First-principles data

baddeleyite-type hafnia, Ca<sub>Hf</sub>–Y<sub>Hf</sub> center | hybrid DFT (HSE06) (remark: the host may rearrange around Ca_Hf–Y_Hf(-1)) | metastable E(2−/−) - E<sub>VBM</sub>: 2.08 eV | metastable E<sub>CBM</sub> - E(2−/−): 3.60 eV